With r2SCAN+SOC, we obtain for a Ca2BiF(001) slab (space group P21/c, no. 14) (slab thickness = 6.9 Å) an E_vac − E_CBM of 2.23 eV.